Calculated properties

DFT-LDA predicts that Ge₃SSe₅ in P3m1 has a density of states N(E) averaged over approximately EF ± 0.2 eV of 0.278 states/eV per atom. MS1 gives Si3C2Ge in Imm2 a density of states N(E) averaged over approximately EF ± 0.2 eV of 0.127 states/eV per atom.